Calculated properties

Calculations on Sn2SiGeO8 (Immm) with DFT-LDA (remark: doubtful: it includes the strain energy of another functional's geometry) yield a SnGeO4–SnSiO4 mixing energy (Immm endmembers as reference) of -9.759 meV per atom.